DFT results

Calculations on Ag₃Cu (space group P6̄m2, No. 187) with LDA yield a density of states within about 0.2 eV of the Fermi level of 0.292 states/eV per atom and a mean Fermi velocity of 12.37 10⁵ m/s. Calculations on the (110) surface of In2PSb (space group I-42d) (8.8 Å film) with rMS-RPBEl yield an electron affinity of 3.63 eV. Calculations on the (112̄0) BaSrBiAt surface (space group R3m, No. 160) (7.5 Å film) with rMS-RPBEl (remark: doubtful: it includes the strain energy of another functional's geometry) yield a surface energy of 0.43 J/m². Calculations on the (100) BaAg₂Bi₂ surface (space group P4/nmm, No. 129) (9.9 Å film) with GGA-PBEsol yield a density of states within about 0.2 eV of the Fermi level of 0.470 states/eV per atom.